Compound, Symmetry, Theory, Result, lab value
scheelite-type KTcO₄, "I4₁/a, #88", DFT-r2SCAN, "ε_inf 2.71; lowest optic-mode frequency ω_opt,min 69 cm-1; highest zone-centre vibrational frequency including the LO shift 970 cm-1; wavenumber span over which the real part of the dielectric function ε1 is negative, within 770 to 1250 cm⁻¹ 46 cm-1", -
CaUO₄, "R3̄m, #166", DFT-r2SCAN, ε_inf 5.64, -
perovskite KMgF₃, -, DFT-r2SCAN, ε_inf 2.03, electronic permittivity 2.04 (cubic perovskite)
P₄O₁₀, "R3c, #161", DFT-r2SCAN, "ε_inf 1.97; lowest optic-mode frequency ω_opt,min 5 cm-1; highest zone-centre vibrational frequency including the LO shift 1442 cm-1; Pekar factor 1/ε∞ − 1/ε_0 0.120", -
half-Heusler ZrIrSb, -, DFT-r2SCAN, ε_inf 14.68; min ω_opt(Γ) 169 cm-1; highest phonon frequency 225 cm-1, -
Zr₃GeO₈, "P4̄3m, #215", DFT-r2SCAN, ε_inf 4.84; min ω_opt(Γ) 146 cm-1; highest zone-centre vibrational frequency including the LO shift 773 cm-1, -
RbScO2, R-3m, DFT-r2SCAN, "ε_inf 3.75; lowest optic-mode frequency ω_opt,min 93 cm-1; highest zone-centre vibrational frequency including the LO shift 601 cm-1; largest principal refractive index 1.98; maximum principal value of the scandium Born effective charge tensor 4.22 e", -
AgAlI4, I41/a, DFT-r2SCAN, ε_inf 4.03, -
Rb₃TlF₆, "P2₁/c, #14", DFT-r2SCAN, ε_inf 2.13; min ω_opt(Γ) 29 cm-1; highest zone-centre vibrational frequency including the LO shift 449 cm-1, -
ordered Hg₀.₅Cd₀.₅P₂, "Pc, #7", DFT-r2SCAN, ε_inf 10.14, -
Y2Po3O9, C2, DFT-r2SCAN, ε_inf 5.29; min ω_opt(Γ) -34 cm-1; highest zone-centre vibrational frequency including the LO shift 730 cm-1, -
beta-K₂CO₃, "C2/c, #15", DFT-r2SCAN, ε_inf 2.29; min ω_opt(Γ) 61 cm-1; highest zone-centre vibrational frequency including the LO shift 1513 cm-1, -
NaPF6, R-3m, DFT-r2SCAN, "ε_inf 1.86; lowest optic-mode frequency ω_opt,min -56 cm-1; highest zone-centre vibrational frequency including the LO shift 926 cm-1", -
anatase TiO₂, "I4₁/amd, #141", DFT-r2SCAN, ε_inf 6.01; min ω_opt(Γ) 137 cm-1; highest zone-centre vibrational frequency including the LO shift 860 cm-1, "electronic permittivity 6.25 (anatase, single crystal, from square of refractive index)"
NaHf2N3, Immm, DFT-r2SCAN, ε_inf 8.13; min ω_opt(Γ) 112 cm-1; highest zone-centre vibrational frequency including the LO shift 647 cm-1; average polar-mode frequency ⟨ω⟩ 174 cm-1, -
GeTe, "P6₃mc, #186", HSE06+D3, ε_inf 8.34; min ω_opt(Γ) -22 cm-1; highest zone-centre vibrational frequency including the LO shift 239 cm-1, GeTe (R3m): electronic permittivity 36 (295 K)
TaO(AsO₄), "Pnma, #62", DFT-r2SCAN, ε_inf 3.77; min ω_opt(Γ) 41 cm-1; highest zone-centre vibrational frequency including the LO shift 1032 cm-1; average polar-mode frequency ⟨ω⟩ 161 cm-1, -
Pr₄Sc₅Rh₇O₂₄, "P2₁, #4", DFT-r2SCAN, ε_inf 7.95; maximum principal value of the scandium Born effective charge tensor 6.04 e; largest principal refractive index 2.93, -
CsNaLi3Cl5, Amm2, DFT-r2SCAN, ε_inf 2.48; min ω_opt(Γ) -90 cm-1; highest zone-centre vibrational frequency including the LO shift 441 cm-1, -
ThZnPN, P4/nmm, DFT-r2SCAN, ε_inf 10.48; min ω_opt(Γ) 50 cm-1; highest zone-centre vibrational frequency including the LO shift 633 cm-1; average polar-mode frequency ⟨ω⟩ 87 cm-1, -
LiSnBr₃, "R3c, #161", DFT-r2SCAN, ε_inf 4.36, -
Bi₂Ge₂S₅, "P3̄m1, #164", DFT-r2SCAN, ε_inf 16.77, -
TlCaF3, Pm-3m, DFT-r2SCAN, ε_inf 2.79; min ω_opt(Γ) -52 cm-1; highest zone-centre vibrational frequency including the LO shift 486 cm-1, -
K2TlCl3, Cmmm, DFT-r2SCAN, ε_inf 3.33, -
AgSiP, "R3m, #160", DFT-HSE06, ε_inf 10.61; min ω_opt(Γ) 84 cm-1; highest zone-centre vibrational frequency including the LO shift 532 cm-1, -
ordered Ga₀.₅Al₀.₅P, "P4̄m2, #115", DFT-HSE06, ε_inf 8.06; min ω_opt(Γ) 130 cm-1; highest zone-centre vibrational frequency including the LO shift 482 cm-1, -
LuCl₃, "Cmcm, #63", DFT-r2SCAN, ε_inf 3.60, -
Sc₃Ga₃Al₂O₁₂, "Ia3̄d, #230", DFT-r2SCAN, ε_inf 3.98; min ω_opt(Γ) 99 cm-1; highest zone-centre vibrational frequency including the LO shift 824 cm-1; average polar-mode frequency ⟨ω⟩ 172 cm-1, -
CsSmHf2O6, Pmc21, DFT-r2SCAN, ε_inf 4.42; min ω_opt(Γ) 66 cm-1; highest zone-centre vibrational frequency including the LO shift 801 cm-1; average polar-mode frequency ⟨ω⟩ 174 cm-1, -
Li₃BN₂, "C2/m, #12", DFT-r2SCAN, ε_inf 3.63, -
Tl2HfF6, F-43m, DFT-r2SCAN, ε_inf 2.41; min ω_opt(Γ) -85 cm-1; highest zone-centre vibrational frequency including the LO shift 603 cm-1, -
LuBO3, R3, DFT-r2SCAN, ε_inf 3.10; min ω_opt(Γ) 106 cm-1; highest zone-centre vibrational frequency including the LO shift 1398 cm-1, -